[DFT (PBEsol)] CdNa2SSe3Sn in Cm: lowest optical-branch frequency at the BZ center (negative for an imaginary mode) = 38.70 cm^-1
[MACE-MPA-0 (machine-learned potential)] CdHgZn2Te2Se2 in P1: lowest optical-branch frequency at the BZ center (negative for an imaginary mode) = 34.04 cm^-1
[SevenNet-0 (machine-learned potential)] Al5CoRh4 in P4/mmm: lowest optical-branch frequency at the BZ center (negative for an imaginary mode) = 58.60 cm^-1
[DFT (PBEsol)] AuCu2Hg in I-4m2: lowest optical-branch frequency at the BZ center (negative for an imaginary mode) = 83.54 cm^-1
[MACE-MPA-0+D3(BJ) (machine-learned potential)] C14H8ClNO2 in P212121, at 3 GPa (remark: doubtful: it relaxed to a cell whose proportions differ from the given one's by over 8%): lowest optical-branch frequency at the BZ center (negative for an imaginary mode) = 21.01 cm^-1
[MACE-MPA-0 (machine-learned potential)] MoNbO5 in P4/nmm: lowest optical-branch frequency at the BZ center (negative for an imaginary mode) = 59.89 cm^-1
[PET-MAD-S 1.6 (machine-learned potential)] MoNbW5 in Fmm2: lowest optical-branch frequency at the BZ center (negative for an imaginary mode) = 48.11 cm^-1
[MACE-MPA-0 (machine-learned potential)] Ag2CdGeSeTe3 in Cm: lowest optical-branch frequency at the BZ center (negative for an imaginary mode) = 31.64 cm^-1
[PET-OMat-S (machine-learned potential)] BLaPt3 in P4mm: lowest optical-branch frequency at the BZ center (negative for an imaginary mode) = 75.10 cm^-1
[PET-OMAD-S (machine-learned potential)] PtRu in P4/mmm, +2.25% [001]/[100] shear strain: lowest optical-branch frequency at the BZ center (negative for an imaginary mode) = 157.8 cm^-1
[PET-OMat-S (machine-learned potential)] N6Ta5Zr3 in C2/m: lowest optical-branch frequency at the BZ center (negative for an imaginary mode) = 68.25 cm^-1
[PET-OMat-S (machine-learned potential)] AlCoO6Sr in P-31c: lowest optical-branch frequency at the BZ center (negative for an imaginary mode) = 74.52 cm^-1